DFT results

Compound  Space group  Case  Method  Remark  Result
cubic aluminum (Al)  #225  uniaxial tension along [111] superimposed on a constant hydrostatic pressure of 8 GPa, other stress components relaxed, stress and strain relative to the hydrostatic state  r2SCAN meta-GGA  past the first instability in r2SCAN  shortest Al–Al bond length at peak stress among bonds present in the unstrained crystal 2.65 Å; d_max(Al–Al) at peak stress over the neighbour pairs of the undeformed lattice 3.25 Å
the Σ9 (114)[1-10] symmetric tilt grain boundary in CsCl-type NiAl  -  -  r2SCAN meta-GGA  -  min. Al-Al interatomic distance, d_min 2.61 Å; minimum Al–Ni separation 2.33 Å; min. Ni-Ni interatomic distance, d_min 2.57 Å